Simulation summary

Crystal & System & Method & Result \\
\hline
diamond (C) & Re_C & r2SCAN & Re–C nearest-neighbour bond length for charge +1 1.83 Å; off-centre displacement of the Re atom at charge +1 0.03 Å; Re–C nearest-neighbour bond length for charge 0 1.84 Å; off-centre displacement of the Re atom at charge 0 0.02 Å; Re–C nearest-neighbour bond length for charge -1 1.83 Å; off-centre displacement of the Re atom at charge -1 0.01 Å \\
4H-SiC & Re_Si, on the 2b site with 4 C neighbours at a mean 1.89 Å & DD-RSH-CAM & Re–C nearest-neighbour bond length for charge +2 1.92 Å; off-centre displacement of the Re atom at charge +2 0.01 Å; Re–C nearest-neighbour bond length for charge 0 1.97 Å; off-centre displacement of the Re atom at charge 0 0.05 Å; Re–C nearest-neighbour bond length for charge -1 2.01 Å; off-centre displacement of the Re atom at charge -1 0.07 Å \\